Simulation summary

Task: estimate the DFT-r2SCAN result for BiIrSe (space group #198).
Answer: vibrational free energy at 50 K 27 meV per atom, vibrational free energy at 100 K 23 meV per atom, vibrational free energy at 200 K 2 meV per atom, vibrational free energy at 298 K -30 meV per atom, vibrational free energy at 600 K -171 meV per atom and vibrational free energy at 1000 K -419 meV per atom